Al3 As1 N1 P1 (P1), Si-on-P substitution (site 2 of 2), 1 out of 8 | r²SCAN (remark: doubtful) | substitution energy: 2.5 eV
Cd1 Mg1 S4 Zn2 (I-42m), O-on-S substitution, 1 out of 20 | MACE-MPA-0 (machine-learned potential) | substitution energy: -1.1 eV
double perovskite strontium aluminum tantalate (Fm-3m), Bi-on-Ta substitution, 1 out of 4 | HSE06 (remark: doubtful: it includes the strain energy of another functional's geometry) | substitution energy: 9.2 eV
LaAuCu4 (F-43m), Cd substituting for Au, 1 in 4 | vdW-DF-C09 (remark: doubtful: it includes the strain energy of another functional's geometry) | substitution energy: 0.6 eV
Cr3Ge (Pm-3n), Au substituting for Cr, 1 in 24 | LDA (remark: doubtful: it includes the strain energy of another functional's geometry) | substitution energy: 2.7 eV
Ba2 Sn1 Zn1 (Fm-3m), Sr-on-Ba substitution, 1 out of 16 | LDA (remark: doubtful: it includes the strain energy of another functional's geometry) | substitution energy: -0.1 eV
Al6 C3 N2 (R-3m), Br-on-N substitution, 1 out of 8 | r²SCAN | substitution energy: 5.7 eV
V3Si (trivanadium silicide) (C2), Ga-on-Si substitution, 1 out of 8 | HSE06 (remark: doubtful: the cells may differ in a second way, such as a distortion that only some of them made, so their differences needn't come from the stated change) | substitution energy: 1.4 eV
As2 S1 Se2 (P-1), Sn-on-As substitution (next to 3 Se), 1 out of 12 | rVV10 | substitution energy: -0.4 eV
Pb4 S1 Se3 (Imm2), Ga-on-Pb substitution (site 2 of 3), 1 out of 16 | LDA | substitution energy: 0.7 eV
As2 Ba1 La1 Ni2 (P-3m1), Sn-on-As substitution, 1 out of 8 | SevenNet-0 (machine-learned potential) | substitution energy: 1.3 eV
Hf1 Se1 Te1 (P3m1), Bi-on-Se substitution (site 1 of 4), 1 out of 16 | BEEF-vdW | substitution energy: 2.7 eV
Ir1 Pt1 Rh1 Y3 Zn3 (P3), Pd-on-Rh substitution, 1 out of 6 | MACE-MPA-0 (machine-learned potential) | substitution energy: -0.1 eV
In1 Ni4 Pd1 (F-43m), Pb-on-In substitution, 1 out of 4 | PBEsol (remark: doubtful) | substitution energy: 1.1 eV
As1 Se3 Y4 (Pm-3m), P-on-Se substitution, 1 out of 12 | r2SCAN+SOC (remark: doubtful: it includes the strain energy of another functional's geometry) | substitution energy: -0.3 eV
KHS (potassium hydrosulfide) (R3m), Sr-on-K substitution, 1 out of 12 | LDA (remark: doubtful: it includes the strain energy of another functional's geometry) | substitution energy: 0.1 eV